* rhombohedral CdMnO6Ti2 in R3, #146: LDA+U (remark: doubtful) hole effective mass m_h* harmonically averaged over directions 4.445 m_0
* tetragonal AlBi2FeO6 in P4/mmm, #123: PBE ΔH_f -1.5 eV/atom
* cubic BaO3Sn, under biaxial strain of +2.4% in the (110) plane: PET-OMAD-S (machine-learned potential) (remark: without LO-TO splitting) highest Γ-point phonon frequency 588 cm⁻¹ [measured: BaO3Sn (cubic perovskite, Pm-3m): highest zone-centre phonon = 723 cm⁻¹ (single crystal, LO3 mode, flux-grown, far-IR spectroscopy)]
* rhombohedral PtRu3 in R-3m, #166, -1.5% [1-100] uniaxial strain: PBEsol lattice constant c 26.56 Å, crystal density 15.14 g/cc, avg. NN distance r_NN 2.635 Å, shortest bond length from Pt to its first coordination sphere 2.657 Å, maximum distance from Pt to its first-shell neighbors 2.767 Å, mean transverse strain ε_trans 0.380 %
* GaSc2H9 in P-3m1: PBE computed minimum vertical band gap 2.324 eV
* orthorhombic CdO3Zn2 in Cmc21, #36: MACE-MPA-0 (machine-learned potential) average volume per atom 14 Å3/atom
* cubic RuSi2 in Fm-3m, #225: r2SCAN (remark: without LO-TO splitting) highest Γ-point phonon frequency 267 cm⁻¹
* rhombohedral C2TaZr in R-3m, #166: PBEsol a-axis lattice constant 3.208 Å, lattice constant c 15.80 Å, crystal density 10.47 g/cc, avg. NN distance r_NN 2.254 Å